Computed values

- HAuO2 (Pnnm), at 10 GPa: PET-OMat-S (machine-learned potential) enthalpy relative to the Pmn21 structure 7.130 meV/atom